Computed values

An O atom (bonded to 3 Zn; 3.97 Å from the defect) at interstitial H (charge -1; as a hydroxyl; nearest metals Zn at 2.6 Å, Zn at 2.7 Å, Zn at 2.9 Å, Ga at 3.0 Å and In at 3.2 Å) in a-InGaZnO (In:Ga:Zn = 1:3:6) was studied in LAK on r²SCAN geometries (remark: such values missed their lab check; a learned potential made the glass; it may ionize in a larger cell; metals trap two of the electrons, and in HSE06 such forms are almost never as stable as charge +1), where its ¹⁷O quadrupole coupling C_Q (eQV_zz/h) equals 4.41 MHz.
Within LAK on r²SCAN geometries, an O atom (bonded to 4 In; 3.60 Å from the defect) at interstitial H (charge +1; as a hydroxyl; nearest metals In at 2.6 Å, In at 2.8 Å, In at 2.8 Å, Ga at 3.3 Å and In at 3.6 Å) in a-InGaO (In:Ga = 2:1) (remark: such values missed their lab check; a learned potential made the glass) is found to have a ¹⁷O quadrupole coupling C_Q (eQV_zz/h) of 2.56 MHz.
An O atom (bonded to 1 In and 2 Ga at 1.85 to 2.18 Å) in a-InGaO (In:Ga = 1:5) (no defects, quench #6) was studied in DFT (r2SCAN) (remark: such values missed their lab check; a learned potential made the glass), where its ¹⁷O quadrupole coupling C_Q (eQV_zz/h) equals 5.37 MHz and its η$_Q$ equals 0.84.
Within HSE06 on r²SCAN geometries, an O atom (bonded to 4 In; 3.97 Å from the defect) at interstitial H (charge -1; as H on metal; nearest metals In at 1.9 Å, In at 2.0 Å, Zn at 2.7 Å, In at 3.2 Å and In at 3.4 Å) in a-InZnO (In:Zn = 5:1) (remark: such values missed their lab check; a learned potential made the glass; usually not the lowest form at this charge; the sign means little, as η is near 1) is found to have a ¹⁷O quadrupole coupling C_Q (eQV_zz/h) of -1.93 MHz.
An O atom (bonded to 1 In and 3 Zn at 1.92 to 2.27 Å) in a-InZnO (In:Zn = 1:1) (no defects, quench #6) was studied in HSE06 on r²SCAN geometries (remark: such values missed their lab check; a learned potential made the glass), where its ¹⁷O quadrupole coupling C_Q (eQV_zz/h) equals -3.15 MHz.
Within LAK on r²SCAN geometries, an O atom (neighbours Zn at 1.91 Å (which has 4 O), Zn at 1.93 Å (4 O), In at 2.08 Å (4 O); 2.58 Å from the defect) at an O vacancy holding two H (charge 0; as two H on metals; the missing O was bonded to 3 In and 1 Zn; nearest metals In at 1.7 Å, Zn at 2.3 Å, In at 2.4 Å, In at 2.7 Å and In at 3.6 Å) in a-InZnO (In:Zn = 1:3) (remark: such values missed their lab check; a learned potential made the glass; the sign means little, as η is near 1) is found to have a ¹⁷O quadrupole coupling C_Q (eQV_zz/h) of 4.88 MHz and a η$_Q$ of 0.87.
An O atom (bonded to 1 In and 2 Ga; 3.71 Å from the defect) at interstitial H (charge -1; as a hydroxyl; nearest metals In at 2.4 Å, Ga at 2.6 Å, In at 2.8 Å, Ga at 3.1 Å and Ga at 3.3 Å) in amorphous In-Ga oxide (In:Ga = 1:1) was studied in LAK on r²SCAN geometries (remark: such values missed their lab check; a learned potential made the glass; metals trap two of the electrons, and in HSE06 such forms are almost never as stable as charge +1), where its ¹⁷O quadrupole coupling C_Q (eQV_zz/h) equals 4.73 MHz.
An O atom (bonded to 3 Ga; 3.36 Å from the defect) at an O vacancy holding one H (charge -1; as H on metal; the missing O was bonded to 2 In and 2 Ga; nearest metals In at 1.6 Å, In at 2.1 Å, Ga at 2.2 Å, Ga at 2.3 Å and Zn at 3.4 Å) in a-InGaZnO (In:Ga:Zn = 2:3:1) was studied in LAK on r²SCAN geometries (remark: such values missed their lab check; a learned potential made the glass; metals trap two of the electrons, and in HSE06 such forms are almost never as stable as charge +1), where its ¹⁷O quadrupole coupling C_Q (eQV_zz/h) equals 3.45 MHz.
An O atom (bonded to 1 In and 3 Zn at 1.96 to 2.21 Å) in InGaZnO$_4$ quenched into the amorphous state at 3 K ps⁻¹ (no defects, quench #6) was studied in DFT (r2SCAN) (remark: such values missed their lab check; a learned potential made the glass), where its ¹⁷O quadrupole coupling C_Q (eQV_zz/h) equals 3.49 MHz and its η$_Q$ equals 0.42.
Within HSE06 on r²SCAN geometries, an O atom (bonded to 2 In and 2 Zn; 3.60 Å from the defect) at an O vacancy holding one H (charge +1; as H on metal; the missing O was bonded to 3 In and 1 Zn; nearest metals In at 2.3 Å, In at 2.4 Å, In at 2.4 Å, Zn at 2.7 Å and In at 2.9 Å) in a-InZnO (In:Zn = 2:1) (remark: such values missed their lab check; a learned potential made the glass; the structure isn't a minimum in HSE06; includes a lasting rearrangement of the glass; the sign means little, as η is near 1) is found to have a ¹⁷O quadrupole coupling C_Q (eQV_zz/h) of -3.25 MHz.
Within LAK on r²SCAN geometries, an O atom (bonded to 3 In and 1 Zn; 3.33 Å from the defect) at an O vacancy holding two H (charge +2; as one H on metal and a hydroxyl; the missing O was bonded to 3 In and 1 Ga; nearest metals Ga at 1.8 Å, In at 2.2 Å, In at 2.5 Å, In at 2.8 Å and In at 3.6 Å) in a-InGaZnO (In:Ga:Zn = 10:1:1) (remark: such values missed their lab check; a learned potential made the glass; includes a lasting rearrangement of the glass) is found to have a ¹⁷O quadrupole coupling C_Q (eQV_zz/h) of 1.72 MHz.
Within LAK on r²SCAN geometries, an O atom (bonded to 1 In and 2 Ga; 3.18 Å from the defect) at an O vacancy with one H 2.4 Å away (charge -1; as H on metal; the missing O was bonded to 3 Ga; the metals nearest to the vacant site are Ga at 1.4 Å, Zn at 2.0 Å, Ga at 2.3 Å, Zn at 3.0 Å and Ga at 3.2 Å) in a-InGaZnO (In:Ga:Zn = 1:2:1) (remark: such values missed their lab check; a learned potential made the glass; metals trap two of the electrons, and in HSE06 such forms are almost never as stable as charge +1) is found to have a ¹⁷O quadrupole coupling C_Q (eQV_zz/h) of 3.26 MHz.
Within HSE06 on r²SCAN geometries, an O atom (bonded to 2 In and 2 Zn; 3.04 Å from the defect) at an O vacancy (charge 0; the missing O was bonded to 4 Zn; nearest metals Zn at 1.6 Å, Zn at 1.8 Å, Zn at 1.8 Å, Zn at 2.2 Å and Zn at 2.7 Å) in amorphous In-Zn oxide (In:Zn = 1:5) (remark: such values missed their lab check; a learned potential made the glass; it may ionize in a larger cell) is found to have a ¹⁷O quadrupole coupling C_Q (eQV_zz/h) of 2.53 MHz.
An O atom (bonded to 1 Ga and 2 Zn at 1.83 to 1.95 Å) in a-GaZnO (Ga:Zn = 1:1) (no defects, quench #3) was studied in HSE06 on r²SCAN geometries (remark: such values missed their lab check; a learned potential made the glass), where its ¹⁷O quadrupole coupling C_Q (eQV_zz/h) equals 6.04 MHz.
An O atom (bonded to 1 In and 3 Ga; 2.51 Å from the defect) at an O vacancy (charge +2; the missing O was bonded to 2 In and 2 Ga; nearest metals In at 2.0 Å, Ga at 2.3 Å, Ga at 2.4 Å, In at 2.5 Å and In at 3.5 Å) in a-InGaO (In:Ga = 1:2) was studied in HSE06 on r²SCAN geometries (remark: such values missed their lab check; a learned potential made the glass), where its ¹⁷O quadrupole coupling C_Q (eQV_zz/h) equals -2.23 MHz.
Within LAK on r²SCAN geometries, an O atom (bonded to 1 In and 2 Zn; 3.27 Å from the defect) at an O vacancy holding two H (charge +2; as one H on metal and a hydroxyl; the missing O was bonded to 3 In and 1 Zn; nearest metals In at 2.1 Å, In at 2.1 Å, Zn at 2.5 Å, In at 2.6 Å and Zn at 3.2 Å) in a-InGaZnO (In:Ga:Zn = 2:1:3) (remark: such values missed their lab check; a learned potential made the glass) is found to have a ¹⁷O quadrupole coupling C_Q (eQV_zz/h) of 3.76 MHz.
Within DFT (r2SCAN), an O atom (bonded to 3 Zn; 2.98 Å from the defect) at an O vacancy with one H 2.9 Å away (charge -1; as H on metal; the missing O was bonded to 4 Zn; the metals nearest to the vacant site are Zn at 1.1 Å, Zn at 1.6 Å, Zn at 2.2 Å, Zn at 3.2 Å and Zn at 3.3 Å) in a-InGaZnO (In:Ga:Zn = 1:1:4) (remark: such values missed their lab check; a learned potential made the glass; metals trap two of the electrons, and in HSE06 such forms are almost never as stable as charge +1; includes a lasting rearrangement of the glass) is found to have a ¹⁷O quadrupole coupling C_Q (eQV_zz/h) of 4.38 MHz and a η$_Q$ of 0.72.
Within LAK on r²SCAN geometries, an O atom (bonded to 3 In; 2.56 Å from the defect) at an O vacancy holding two H (charge 0; as two H on metals; the missing O was bonded to 4 In; nearest metals In at 2.1 Å, In at 2.2 Å, In at 2.4 Å, In at 2.9 Å and In at 3.9 Å) in a-In$_2$O$_3$ (remark: such values missed their lab check; a learned potential made the glass) is found to have a ¹⁷O quadrupole coupling C_Q (eQV_zz/h) of 4.06 MHz.
Within DFT (r2SCAN), an O atom (bonded to 3 Ga; 3.21 Å from the defect) at interstitial H (charge +1; as a hydroxyl; nearest metals Zn at 2.4 Å, Ga at 2.6 Å, In at 2.7 Å, Ga at 2.9 Å and Ga at 3.3 Å) in amorphous In-Ga-Zn oxide (In:Ga:Zn = 1:4:1) (remark: such values missed their lab check; a learned potential made the glass) is found to have a ¹⁷O quadrupole coupling C_Q (eQV_zz/h) of 5.57 MHz and a η$_Q$ of 0.53.
Within HSE06 on r²SCAN geometries, an O atom (bonded to 2 In, 1 Ga and 1 Zn; to 1 In, 1 Ga and 1 Zn without the defect; 3.62 Å from the defect) at interstitial H (charge -1; as a hydroxyl; nearest metals In at 2.6 Å, In at 2.6 Å, In at 2.6 Å, Ga at 2.7 Å and Zn at 2.9 Å) in a-InGaZnO (In:Ga:Zn = 5:1:6) (remark: such values missed their lab check; a learned potential made the glass; it may ionize in a larger cell; metals trap two of the electrons, and in HSE06 such forms are almost never as stable as charge +1; includes a lasting rearrangement of the glass) is found to have a ¹⁷O quadrupole coupling C_Q (eQV_zz/h) of 1.49 MHz.
Within LAK on r²SCAN geometries, an O atom (bonded to 3 Ga; 3.71 Å from the defect) at interstitial H (charge +1; as a hydroxyl; nearest metals Ga at 2.3 Å, Ga at 2.5 Å, Ga at 2.5 Å, Ga at 2.7 Å and Zn at 2.8 Å) in amorphous Ga-Zn oxide (Ga:Zn = 2:1) (remark: such values missed their lab check; a learned potential made the glass; includes a lasting rearrangement of the glass) is found to have a ¹⁷O quadrupole coupling C_Q (eQV_zz/h) of 4.91 MHz.
Within HSE06 on r²SCAN geometries, an O atom (of a hydroxyl; neighbours Ga at 2.16 Å (which has 5 O), In at 2.20 Å (6 O), In at 2.20 Å (6 O); H at 0.969 Å; 0.97 Å from the defect) at an O vacancy holding two H (charge +2; as one H on metal and a hydroxyl; the missing O was bonded to 4 In; nearest metals In at 2.1 Å, In at 2.5 Å, In at 2.6 Å, In at 3.1 Å and In at 3.7 Å) in a-InGaZnO (In:Ga:Zn = 3:1:1) (remark: such values missed their lab check; a learned potential made the glass) is found to have a ¹⁷O quadrupole coupling C_Q (eQV_zz/h) of -5.73 MHz and a η$_Q$ of 0.51.
Within DFT (r2SCAN), an O atom (bonded to 1 Ga and 3 Zn; 3.38 Å from the defect) at interstitial H (charge -1; as a hydroxyl; nearest metals Ga at 2.3 Å, Zn at 2.4 Å, Ga at 2.6 Å, Ga at 2.7 Å and Zn at 2.8 Å) in a-GaZnO (Ga:Zn = 1:2) (remark: such values missed their lab check; a learned potential made the glass; it may ionize in a larger cell; metals trap two of the electrons, and in HSE06 such forms are almost never as stable as charge +1) is found to have a ¹⁷O quadrupole coupling C_Q (eQV_zz/h) of -2.81 MHz and a η$_Q$ of 0.79.
Within DFT (r2SCAN), an O atom (bonded to 2 In and 2 Zn at 1.94 to 2.23 Å) in a-InGaZnO (In:Ga:Zn = 2:1:1) (no defects, quench #8) (remark: such values missed their lab check; a learned potential made the glass) is found to have a ¹⁷O quadrupole coupling C_Q (eQV_zz/h) of 2.34 MHz and a η$_Q$ of 0.83.
Within LAK on r²SCAN geometries, an O atom (bonded to 2 Ga and 1 Zn; 1.96 Å from the defect) at interstitial H (charge -1; as a hydroxyl; nearest metals Zn at 2.6 Å, Zn at 2.7 Å, Ga at 2.7 Å, In at 2.8 Å and Ga at 2.9 Å) in a-InGaZnO (In:Ga:Zn = 1:3:2) (remark: such values missed their lab check; a learned potential made the glass; metals trap two of the electrons, and in HSE06 such forms are almost never as stable as charge +1) is found to have a ¹⁷O quadrupole coupling C_Q (eQV_zz/h) of 4.90 MHz.
An O atom (bonded to 1 In and 3 Zn; 2.74 Å from the defect) at an O vacancy holding one H (charge -1; as H on metal; the missing O was bonded to 4 Zn; nearest metals Zn at 1.8 Å, Zn at 1.8 Å, Zn at 2.0 Å, Zn at 2.1 Å and Zn at 2.9 Å) in amorphous In-Zn oxide (In:Zn = 1:2) was studied in LAK on r²SCAN geometries (remark: such values missed their lab check; a learned potential made the glass; it may ionize in a larger cell; metals trap two of the electrons, and in HSE06 such forms are almost never as stable as charge +1), where its ¹⁷O quadrupole coupling C_Q (eQV_zz/h) equals 1.31 MHz.
An O atom (bonded to 3 In and 1 Zn; 3.67 Å from the defect) at interstitial H (charge +1; as a hydroxyl; nearest metals In at 2.7 Å, In at 2.8 Å, Zn at 2.9 Å, Zn at 2.9 Å and Ga at 3.1 Å) in a-InGaZnO (In:Ga:Zn = 1:1:2) was studied in LAK on r²SCAN geometries (remark: such values missed their lab check; a learned potential made the glass), where its ¹⁷O quadrupole coupling C_Q (eQV_zz/h) equals -2.01 MHz.
Within DFT (r2SCAN), an O atom (bonded to 4 In at 2.14 to 2.29 Å) in a-InGaZnO (In:Ga:Zn = 5:1:3) (no defects, quench #5) (remark: such values missed their lab check; a learned potential made the glass; the sign means little, as η is near 1) is found to have a ¹⁷O quadrupole coupling C_Q (eQV_zz/h) of 3.78 MHz and a η$_Q$ of 0.90.
Within HSE06 on r²SCAN geometries, an O atom (bonded to 3 Ga; 1.56 Å from the defect) at an O vacancy holding two H (charge +2; as one H on metal and a hydroxyl; the missing O was bonded to 3 Ga; nearest metals Ga at 1.8 Å, Ga at 1.8 Å, Ga at 2.5 Å, Ga at 3.3 Å and Ga at 3.4 Å) in amorphous Ga-Zn oxide (Ga:Zn = 5:1) (remark: such values missed their lab check; a learned potential made the glass; the sign means little, as η is near 1) is found to have a ¹⁷O quadrupole coupling C_Q (eQV_zz/h) of 3.79 MHz.
Within LAK on r²SCAN geometries, an O atom (bonded to 2 Ga and 1 Zn; 3.59 Å from the defect) at an O vacancy (charge 0; the missing O was bonded to 2 In, 1 Ga and 1 Zn; nearest metals In at 1.7 Å, Ga at 1.8 Å, Zn at 2.2 Å, In at 2.4 Å and In at 3.4 Å) in a-InGaZnO (In:Ga:Zn = 3:2:1) (remark: such values missed their lab check; a learned potential made the glass) is found to have a ¹⁷O quadrupole coupling C_Q (eQV_zz/h) of 5.17 MHz.